At the transition-state theory on HSE06-D3(BJ)//r2SCAN+rVV10 level, MoOCl4 adsorbed on Cu2O(100) with a bridging OH density of 5.6 nm⁻², as a model of the native oxide on Cu (in-plane cell area 1.43 nm², pressure of the gas 10 Pa) (remark: not checked against measurements; an electron probably moves on adsorption; its electronic state is in doubt) shows a log10 of the fractional coverage of physisorbed or chemisorbed intact molecules in equilibrium with the gas at 250 °C, not counting reactions of 0.0.